{"formula": "ZnAlAsS", "sg": "R3m", "xc": "HSE06", "theoretical smallest direct band-gap energy E_g,dir [eV]": 2.22, "theoretical fundamental gap including spin–orbit effects [eV]": 2.12, "D_calc [g/cm^3]": 3.85, "ΔE vs. competing phases [meV per atom]": 2}
{"formula": "palmierite-type barium orthovanadate", "xc": "HSE06", "theoretical smallest direct band-gap energy E_g,dir [eV]": 5.55, "lab value": "optical gap 4.0 eV (rhombohedral, fundamental absorption boundary, optical absorption)"}
{"formula": "lakargiite (calcium zirconium oxide)", "xc": "HSE06", "theoretical smallest direct band-gap energy E_g,dir [eV]": 5.68, "theoretical fundamental gap including spin–orbit effects [eV]": 5.66, "D_calc [g/cm^3]": 4.64, "ΔE vs. competing phases [meV per atom]": -20, "lab value": "density 4.621 g/cm³ (perovskite type, X-ray cell volume)"}
{"formula": "CsAuSnSe₃", "sg": "C2/m", "xc": "HSE06", "theoretical smallest direct band-gap energy E_g,dir [eV]": 1.93, "theoretical fundamental gap including spin–orbit effects [eV]": 1.84}
{"formula": "bismuth orthovanadate (BiVO₄)", "sg": "Pbcn", "xc": "HSE06", "theoretical smallest direct band-gap energy E_g,dir [eV]": 3.92, "D_calc [g/cm^3]": 6.67, "ΔE vs. competing phases [meV per atom]": 19, "lab value": "density 6.63 g/cm³ (pucherite, calculated from unit cell, X-ray)"}
{"formula": "In₃AlO₆", "sg": "R3̄", "xc": "HSE06", "theoretical smallest direct band-gap energy E_g,dir [eV]": 3.53, "theoretical fundamental gap including spin–orbit effects [eV]": 3.38, "D_calc [g/cm^3]": 6.60, "ΔE vs. competing phases [meV per atom]": 26}
{"formula": "SrLaMgRuO₆", "sg": "P2₁", "xc": "HSE06", "theoretical smallest direct band-gap energy E_g,dir [eV]": 2.59}
{"formula": "scandium pyrogermanate (Sc₂Ge₂O₇)", "sg": "P2₁/c", "xc": "HSE06", "theoretical smallest direct band-gap energy E_g,dir [eV]": 5.77}